Simulation summary

- Si: silicon with 2 Si and 1 Sn added, structure 4344b8: PBEsol E_rel (start = 0) 0.10 eV
- HfO2: polar orthorhombic HfO2 with 1 N, 1 Zr and 1 H added, and 1 Hf and 1 O removed, structure 19762b: r²SCAN E_rel (start = 0) -0.43 eV